Calculated properties

Compound & Space group & Case & Method & Remark & Calculated band gap [eV] & experiment \\
\hline
WSeTe & - & sheet, in-plane ε$_{xx}$ = ε$_{yy}$ = -1.2% & HSE06@PBE & - & 1.8 & - \\
LaYTi$_2$O$_6$ & P3m1 & fixed LaYSc$_2$O$_6$ cell & WC & - & 0.0 & - \\
AlN & F-43m & uniaxial strain ∥ [111]: +1.5%, transverse dimensions constant & r2SCAN meta-GGA & - & 3.9 & unstrained AlN (zincblende, F-43m): band gap = 5.4 eV (indirect) \\
Sr$_2$ZrTiO$_6$ & Pmm2 & - & r2SCAN meta-GGA & - & 3.0 & - \\
ZnAl$_2$ZrN$_4$ & Pm & at 6 GPa & HSE06@PBE & - & 3.9 & - \\
Ga3AlSb4 & Pmm2 & +0.75% uniaxial strain along [010] & HSE06@PBE & - & 0.9 & - \\
Ba$_2$TiSnO$_6$ & P4/mmm & biaxially strained by -1.6% in the (100) plane & r2SCAN meta-GGA & - & 2.3 & - \\
AlInN$_2$ & P4/mmm & - & GW (G₀W₀@PBE) & - & 1.8 & Al0.5In0.5N (alloy, wurtzite, P63mc): optical gap = 2.56 eV (film, sputtered on sapphire, degenerate n-type 10^20-10^21 cm-3, Burstein-Moss shifted) \\
CdHgSTe & P3m1 & biaxially strained by -0.5% in the (0001) plane & PBE0 & doubtful: the run may have ended in a false, metastable or unconverged electronic or spin state & 0.7 & - \\
SnGeGaSb3Se8 & Pm & - & DFT-LDA & - & 0.0 & - \\
LiCuS & F-43m & at 12 GPa & HSE06 hybrid DFT & - & 2.8 & LiCuS (phase not stated): optical gap = 2.0 eV (assuming indirect transition, sputtered film, optical transmission and reflection) \\
Ce$_2$SnS$_5$ & Pbam & biaxially strained by +0.5% in the (100) plane & DFT-LDA & - & 0.0 & - \\
2H-SiC & - & wurtzite-type initial configuration & GGA-PBEsol & - & 2.1 & band gap = 3.3 eV (2H, 298 K, indirect, approximate) \\
Ca2ScNbO6 & P4/mmm & at 3 GPa & GGA-PBEsol & - & 1.4 & - \\
AuHg & P6$_3$/mmc & - & r2SCAN meta-GGA & - & 0.0 & - \\
WMo$_3$Te$_8$ & Pmm2 & +4.5% [010]/[001] shear strain & HSE06@PBE & - & 1.1 & - \\